## Na3LiN12 (C2/m)
HSE06 results
remark: doubtful: it includes the strain energy of another functional's geometry
ΔE_mix vs. C2/m LiN3 and C2/m NaN3: 10.28 meV per atom

## monoclinic ordered Na0.25Li0.75N3 (No. 12)
RPA@r²SCAN results
ΔE_mix vs. C2/m LiN3 and C2/m NaN3: 15.10 meV per atom